Calculated properties

With HSE06 ΔSCF on r²SCAN geometries, we obtain for a Ga atom (neighbours O at 1.80, 1.81, 1.83 and 1.93 Å; nearest metal Ga at 2.85 Å; 1.8 Å from the defect) at an O vacancy (charge +2; the missing O was bonded to 2 Ga and 1 Zn; nearest metals Ga at 1.8 Å, Zn at 2.0 Å, Ga at 2.1 Å, Ga at 3.3 Å and Ga at 3.7 Å) in low-density amorphous InGaZnO4 (5.53 g/cm³) (remark: not checked against measurements; a learned potential made the glass; without the cell's charged background, about 0.2 eV higher per unit of positive charge) a XPS chemical shift ΔE_b of the Ga 2p level relative to its mean in the defect-free film of 0.22 eV.